DFT results

Cl diffusion along the Σ5 (001) twist GB in fcc Rh; RPBE (remark: the same calculation in r2SCAN missed its lab check; may depend on the cell's width); migration barrier of the Cl interstitial or interstitialcy (along [310]) 1.16 eV; migration barrier of the Cl interstitial or interstitialcy (along [-130]) 1.16 eV